With r²SCAN, we obtain for substitutional Nb on the Al site in alpha-aluminum fluoride (R-3c) a Q_Bader(Nb), q = +2 of 3.23 e, a Q_Bader(Nb), q = +1 of 2.80 e, a Q_Bader(Nb), q = 0 of 2.28 e and a Q_Bader(Nb), q = -1 of 1.66 e.